{"compound": "TlLu(CO3)2", "space_group": "C2/c", "method": "r²SCAN", "one-dimensional rms displacement of Tl atoms at 0 K [Å]": 0.045, "one-dimensional rms displacement of Lu atoms at 0 K [Å]": 0.033, "one-dimensional rms displacement of C atoms at 0 K [Å]": 0.054, "one-dimensional rms displacement of O atoms at 0 K [Å]": 0.069}
{"compound": "CdInAsS", "space_group": "R3m", "method": "r2SCAN+rVV10", "one-dimensional rms displacement of Cd atoms at 0 K [Å]": 0.047, "one-dimensional rms displacement of In atoms at 0 K [Å]": 0.043, "one-dimensional rms displacement of As atoms at 0 K [Å]": 0.044, "one-dimensional rms displacement of S atoms at 0 K [Å]": 0.054}
{"compound": "MgCdS2", "space_group": "Cm", "method": "r²SCAN", "one-dimensional rms displacement of Mg atoms at 0 K [Å]": 0.060, "one-dimensional rms displacement of Cd atoms at 0 K [Å]": 0.046, "one-dimensional rms displacement of S atoms at 0 K [Å]": 0.054}
{"compound": "Bi12MnO20", "space_group": "C2", "method": "r2SCAN+U", "one-dimensional rms displacement of Bi atoms at 0 K [Å]": 0.034, "one-dimensional rms displacement of Mn atoms at 0 K [Å]": 0.042, "one-dimensional rms displacement of O atoms at 0 K [Å]": 0.064}
{"compound": "BeCdSe2", "space_group": "Cm, no. 8", "method": "r²SCAN", "one-dimensional rms displacement of Cd atoms at 0 K [Å]": 0.045, "one-dimensional rms displacement of Be atoms at 0 K [Å]": 0.071, "one-dimensional rms displacement of Se atoms at 0 K [Å]": 0.042}
{"compound": "Al2S3SeZn", "space_group": "P1, no. 1", "method": "r²SCAN", "one-dimensional rms displacement of Zn atoms at 0 K [Å]": 0.048, "one-dimensional rms displacement of Al atoms at 0 K [Å]": 0.052, "one-dimensional rms displacement of Se atoms at 0 K [Å]": 0.043, "one-dimensional rms displacement of S atoms at 0 K [Å]": 0.052}
{"compound": "Cd2MgO3", "space_group": "Cc, no. 9", "method": "r²SCAN", "one-dimensional rms displacement of Mg atoms at 0 K [Å]": 0.051, "one-dimensional rms displacement of Cd atoms at 0 K [Å]": 0.042, "one-dimensional rms displacement of O atoms at 0 K [Å]": 0.057}
{"compound": "MnS2Zn", "space_group": "P3m1, no. 156", "method": "r²SCAN", "one-dimensional rms displacement of Zn atoms at 0 K [Å]": 0.049, "one-dimensional rms displacement of Mn atoms at 0 K [Å]": 0.051, "one-dimensional rms displacement of S atoms at 0 K [Å]": 0.052}